Calculated properties

r2SCAN meta-GGA run on TlSe-type GaInSe2, +3.6% biaxial strain in (001), no Poisson relaxation finished: mean distance to the nearest neighbour = 2.621 Å, shortest distance from Ga to its first shell of neighbours = 2.440 Å, longest distance from Ga to its first shell of neighbours = 2.440 Å